Task: estimate the r2SCAN+rVV10 on rev-vdW-DF2 geometries result for an ordered monolayer of the phosphonic acid C18H39O3P (R-PO(OH)2 → RPO3* + H2, R = octadecyl) on bare Cu(111) surface (5.21 molecules per square nanometre, with 2 in the computational cell) (remark: not checked against measurements).
Answer: work function Φ of the uncoated substrate 4.95 eV